Computed values

## clean tungsten (110) surface, reaction [C6H5O]* + MoCl5 → Cl* + [C6H5O]MoCl4* at a full inhibitor layer of phenol (bound by phenol → C6H5O* + ½ H2; 2.7 per nm²), 1.48 nm² cell, gas at 10 Pa
transition-state theory on optB88-vdW//r2SCAN+rVV10 results
remark: not checked against measurements; with estimated vibrations
log10 of the backward rate constant (s⁻¹) at 400 °C: 1.7
base-10 logarithm of the reactive sticking coefficient, 400 °C: 0.0

## bare TiN(100), reaction MoCl5 → MoCl4* + Cl* at a full inhibitor layer of phenylphosphonic acid (bound by PhPO3H2 → PC6H6O3* + ½ H2; 4.5 per nm²), 1.78 nm² cell, gas at 10 Pa
transition-state theory on r2SCAN+rVV10 results
remark: not checked against measurements; a product has no bond to the surface, and might desorb; each molecule is taken to wait as the bound ion; from a constrained structure, not a true saddle; the top may be a constrained point on the way into the layer; with estimated vibrations
log10 of the backward rate constant (s⁻¹) at 400 °C: 2.6